Calculated properties

Task: estimate the HSE06@PBE result for a (112̄0) slab of Ga₂AlN₃ (space group P3m1) (4.7 Å film).
Answer: CBM depth below vacuum 3.76 eV

Task: estimate the PW91 result for the (11-20) surface of PbCdSe2 (space group R-3m) (8.3 Å film).
Answer: CBM depth below vacuum 3.85 eV

Q: What does DFT-LDA give for the (100) surface of Si4C (space group I-4m2) (3.5 Å film)?
A: The CBM depth below vacuum is 4.55 eV.

Task: estimate the WC result for a sheet of MoWSe4.
Answer: CBM depth below vacuum 3.75 eV

Task: estimate the DFT-LDA result for a (010) slab of ordered Hf₀.₅Zr₀.₅O₂ (space group Pmmn) (3.5 Å film).
Answer: CBM depth below vacuum 2.77 eV

Task: estimate the SCAN result for a (110) slab of aluminium nitride (space group Fm3̄m) (7.2 Å film).
Answer: CBM depth below vacuum 3.52 eV
In experiments on AlN (wurtzite, P63mc), the electron affinity is 1.9 eV (298 K).

Q: What does RPBE give for a (110) slab of ordered In₀.₅Ga₀.₅N (space group I4̄2d) (3.4 Å film)?
A: The CBM depth below vacuum is 3.65 eV.

Task: estimate the MS2 result for a (112̄0) slab of GaBSb₂ (space group R3m) (6.1 Å film).
Answer: CBM depth below vacuum 4.10 eV